Ga₂CuTi₆ [P6̄2m] by r2SCAN meta-GGA → average net Bader charge per Ti atom 0.91 e, average net Bader charge per Cu atom -2.02 e, average net Bader charge per Ga atom -1.72 e
NiAg₂TlF₈ [P2/m] by r2SCAN+U → average net Bader charge per Tl atom 1.91 e, average net Bader charge per Ag atom 1.07 e, average net Bader charge per Ni atom 1.52 e, average net Bader charge per F atom -0.70 e
SnGa₃In [P1̄] by r2SCAN meta-GGA → average net Bader charge per In atom 0.20 e, average net Bader charge per Ga atom -0.06 e, average net Bader charge per Sn atom -0.01 e
In₄PtIrY₂ [Amm2] by r2SCAN meta-GGA → average net Bader charge per Y atom 1.71 e, average net Bader charge per Ir atom -1.77 e, average net Bader charge per Pt atom -1.74 e, average net Bader charge per In atom 0.02 e
Sr4Ti3O10 [I4/mmm] by r2SCAN meta-GGA → average net Bader charge per Sr atom 1.61 e, average net Bader charge per Ti atom 2.33 e, average net Bader charge per O atom -1.34 e
Al₂AuPtZr₂ [P6̄m2] by r2SCAN meta-GGA → average net Bader charge per Zr atom 1.56 e, average net Bader charge per Pt atom -3.19 e, average net Bader charge per Au atom -2.77 e, average net Bader charge per Al atom 1.42 e
Cd₂CaRb₃F₉ [P3̄m1] by r2SCAN meta-GGA → average net Bader charge per Rb atom 0.91 e, average net Bader charge per Ca atom 1.66 e, average net Bader charge per Cd atom 1.49 e, average net Bader charge per F atom -0.82 e
ScMgPdAg [F-43m] by r2SCAN meta-GGA → average net Bader charge per Sc atom 1.60 e, average net Bader charge per Mg atom 1.55 e, average net Bader charge per Pd atom -1.80 e, average net Bader charge per Ag atom -1.35 e
Cs2TlCu2Cl6 [C2/m] by r2SCAN+U+rVV10 → average net Bader charge per Cs atom 0.88 e, average net Bader charge per Tl atom 0.95 e, average net Bader charge per Cu atom 0.61 e, average net Bader charge per Cl atom -0.66 e
C₂₄H₂₂K₂O₁₂P₄ [P1̄] by r2SCAN+rVV10 → average net Bader charge per K atom 0.89 e, average net Bader charge per H atom 0.23 e, average net Bader charge per C atom -0.15 e, average net Bader charge per P atom 3.68 e, average net Bader charge per O atom -1.51 e
OsTl₂Cl₆ [I4/mmm] by r2SCAN+rVV10 → average net Bader charge per Tl atom 0.80 e, average net Bader charge per Os atom 1.51 e, average net Bader charge per Cl atom -0.52 e
Ni₃CeRb₂S₆ [Fmmm] by r2SCAN meta-GGA → average net Bader charge per Rb atom 0.85 e, average net Bader charge per Ce atom 1.89 e, average net Bader charge per Ni atom 0.51 e, average net Bader charge per S atom -0.85 e